Calculated properties

At the GGA-PBEsol level, Ru (Fm-3m) (fully relaxed (111)[11-2] shear deformation) (remark: not checked against measurements; in r2SCAN an instability sets in before the peak) shows a shear strain (engineering) at peak stress of 21 %.
At the r²SCAN level, VN (Fm-3m) (fully relaxed (001)[110] shear deformation) (remark: not checked against measurements; in r2SCAN the structure is unstable, or nearly so, even before it's strained; run without spin, though a magnetic state lies lower at the highest stress; earlier instabilities weren't tested) shows a shear strain (engineering) at peak stress of 38.5 %.
According to GGA-PBEsol, ScAl3 (Pm-3m) (L1₂ structure, shear on (001) along [100], all other stresses relaxed) (remark: not checked against measurements; in r2SCAN an instability sets in before the peak) has a shear strain (engineering) at peak stress of 28 %.